According to WC, hexagonal PdPtNi$_{6}$ (space group P-6m2) (no spin) (remark: doubtful: it includes the strain energy of another functional's geometry) has an energy with respect to the ferromagnetically initialized state of 53.77 meV per Ni atom.